Calculated properties

formula	case	theory	remark	result
the reaction AlH2(N(CH3)3)* → AlH(N(CH3)3)* + H* on Rh(111)	-	r²SCAN+rVV10//rev-vdW-DF2	the same calculation in rev-vdW-DF2 missed its lab check; the slab's lower magnetic state isn't used	transition-state energy relative to the adsorbed reactant 0.06 eV
the reaction Mo((CH3)3CN)* → Mo(CH3C(CH2)(CH3)N)* + H* on Mo(111)	-	RPBE//rev-vdW-DF2	-	transition-state energy relative to the adsorbed reactant 0.91 eV
SiBrCH3* → CH3* + SiBr* on TiSi2(021) (C49, Si-term., a < c < b)	-	RPBE//rev-vdW-DF2	-	transition-state energy relative to the adsorbed reactant 1.38 eV
the reaction CH2CCH* → CHCCH* + H* on Ru(10-11)	-	optB88-vdW//rev-vdW-DF2	the same calculation in rev-vdW-DF2 missed its lab check	transition-state energy relative to the adsorbed reactant 0.40 eV
reaction Al(C2H5)2(hfac)* → Al(C2H5)2* + hfac* on Al-terminated θ-CuAl2(001)	hfac: hexafluoroacetylacetonate	RPBE//rev-vdW-DF2	the barrier may be too low, as DFT didn't follow the whole path; DFT didn't follow the whole path	transition-state energy relative to the adsorbed reactant 1.06 eV; transition-state energy relative to the gas-phase reactant 0.52 eV
the reaction SiClF* → SiF* + Cl* on Si-terminated Mo5Si3(110)	-	r²SCAN+rVV10//rev-vdW-DF2	the same calculation in rev-vdW-DF2 missed its lab check	transition-state energy relative to the adsorbed reactant 0.94 eV
the reaction SiF2CH3* → SiFCH3* + F* on Si-terminated CoSi2(111)	-	RPBE//rev-vdW-DF2	-	transition-state energy relative to the adsorbed reactant 0.49 eV
CO2(a) → CO(a) + O(a) on the Ir(111) facet	-	r²SCAN+rVV10//rev-vdW-DF2	the same calculation in rev-vdW-DF2 missed its lab check	transition-state energy relative to the adsorbed reactant 0.42 eV; transition-state energy relative to the gas-phase reactant 0.16 eV